compound  space group  functional  result
monoclinic YSc2ZrN4  P2/m, no. 10  r²SCAN  Y 4d partial density of states at the Fermi level per eV per Y atom 0.16; Sc 3d partial density of states at the Fermi level per eV per Sc atom 0.22; Zr 4d partial density of states at the Fermi level per eV per Zr atom 0.35; N 2p partial density of states at the Fermi level per eV per N atom 0.055
orthorhombic Zr11Rh4In9  Cmmm, no. 65  r²SCAN  Zr 4d partial density of states at the Fermi level per eV per Zr atom 0.67; Rh 4d partial density of states at the Fermi level per eV per Rh atom 0.31; In 5s partial density of states at the Fermi level per eV per In atom 0.024; In 5p partial density of states at the Fermi level per eV per In atom 0.18
Ba3Pd9Sn2  Immm  r²SCAN  Ba 5d partial density of states at the Fermi level per eV per Ba atom 0.23; Pd 4d partial density of states at the Fermi level per eV per Pd atom 0.22; Sn 5s partial density of states at the Fermi level per eV per Sn atom 0.098; Sn 5p partial density of states at the Fermi level per eV per Sn atom 0.35
hexagonal CeIr3Si2  P6/mmm, no. 191  r²SCAN  Ce 5d partial density of states at the Fermi level per eV per Ce atom 0.23; Ce 4f partial density of states at the Fermi level per eV per Ce atom 2.02; Ir 5d partial density of states at the Fermi level per eV per Ir atom 0.25; Si 3p partial density of states at the Fermi level per eV per Si atom 0.17
tetragonal Pt9ZnAl2  P4/mmm, no. 123  r²SCAN  Pt 5d partial density of states at the Fermi level per eV per Pt atom 0.83; Zn 3d partial density of states at the Fermi level per eV per Zn atom 0.014; Al 3p partial density of states at the Fermi level per eV per Al atom 0.12
tetragonal In10GaSn4  I4/m, no. 87  r²SCAN  In 5s partial density of states at the Fermi level per eV per In atom 0.10; In 5p partial density of states at the Fermi level per eV per In atom 0.16; Ga 4s partial density of states at the Fermi level per eV per Ga atom 0.056; Ga 4p partial density of states at the Fermi level per eV per Ga atom 0.15; Sn 5s partial density of states at the Fermi level per eV per Sn atom 0.052; Sn 5p partial density of states at the Fermi level per eV per Sn atom 0.17
monoclinic MnRu2  C2/m, no. 12  r²SCAN  Mn 3d partial density of states at the Fermi level per eV per Mn atom 0.48; Ru 4d partial density of states at the Fermi level per eV per Ru atom 0.76
HfPdGa2  Pnma  r²SCAN  Hf 5d partial density of states at the Fermi level per eV per Hf atom 0.37; Pd 4d partial density of states at the Fermi level per eV per Pd atom 0.056; Ga 4s partial density of states at the Fermi level per eV per Ga atom 0.011; Ga 4p partial density of states at the Fermi level per eV per Ga atom 0.059
La2MgGe6  C2/m  r²SCAN  La 5d partial density of states at the Fermi level per eV per La atom 0.31; La 4f partial density of states at the Fermi level per eV per La atom 0.061; Ge 4s partial density of states at the Fermi level per eV per Ge atom 0.023; Ge 4p partial density of states at the Fermi level per eV per Ge atom 0.12
tetragonal Zr4CoAl  I422, no. 97  r²SCAN  Zr 4d partial density of states at the Fermi level per eV per Zr atom 0.97; Co 3d partial density of states at the Fermi level per eV per Co atom 0.80; Al 3p partial density of states at the Fermi level per eV per Al atom 0.34
tetragonal BaHg4  I4/mmm, no. 139  r²SCAN  Ba 5d partial density of states at the Fermi level per eV per Ba atom 0.88; Hg 5d partial density of states at the Fermi level per eV per Hg atom 0.008
EuMgGe  Pnma  r²SCAN  Eu 5d partial density of states at the Fermi level per eV per Eu atom 0.27; Eu 4f partial density of states at the Fermi level per eV per Eu atom 0.74; Ge 4s partial density of states at the Fermi level per eV per Ge atom 0.007; Ge 4p partial density of states at the Fermi level per eV per Ge atom 0.13